Within HISS, a Ge3≡Ge• dangling bond near the HfO₂/Ge(001) interface (0.6 Å from the bottom HfO₂/Ge(001) interface (interface 2), on the Ge side) (remark: one site in one model; the same calculation in HSE06 failed its lab check on Si and SiC) is found to have a thermodynamic transition level ε(0/-1) relative to the Ge valence band maximum of 0.25 eV.
Within HSE, a Ge3≡Ge• dangling bond near the GeO₂/Ge(111) interface (depth in Ge = 1.0 Å, relative to interface 1) (remark: one site in one model; this method failed its lab check on Si and SiC) is found to have a thermodynamic transition level ε(0/-1) relative to the Ge valence band maximum of 0.13 eV, a (0/-1) charge transition level below the CBM of Ge of 0.54 eV, a trap energy ET − EV for the 0/-1 transition, with respect to the a-GeO₂ valence band of 3.42 eV and a (0/-1) charge transition level below the CBM of amorphous GeO₂ of 1.77 eV.
a Ge dangling bond (backed by two Ge and one O) with P in place of the Ge near the interface of SiO2 on Ge(001) (0.6 Å into the Ge from interface 1) was studied in HSE (remark: one site in one model; one charge is only metastable; this method missed its lab check), where its thermodynamic transition level ε(+2/0) relative to the Ge valence band maximum equals -1.00 eV.
O vacancy close to the Ge(001)/Al₂O₃ interface (Al₂O₃/Ge(001) interface 1 (upper Ge face), 1.4 Å into the a-Al₂O₃, site coordinated by 1 Al and 1 Ge) was studied in TASK (remark: one site in one model; one charge is only metastable; includes a wider rearrangement of the stack; the carrier is trapped on other atoms nearby; the same calculation in HSE06 missed its lab check), where its thermodynamic transition level ε(+1/0) relative to the Ge valence band maximum equals -1.12 eV.
interstitial H near the interface of pseudomorphic Ge on Si(001) (2.7 Å into the Si from interface 1, bonded to 1 Ge + 1 Si at charge +1, bonded to 1 Si at charge -1) was studied in TASK (remark: one site in one model; one charge is only metastable; its depth differs with its charge; the same calculation in HSE06 missed its lab check), where its thermodynamic transition level ε(+1/0) relative to the Ge valence band maximum equals -0.10 eV and its thermodynamic transition level ε(+1/-1) relative to the Ge valence band maximum equals -0.32 eV.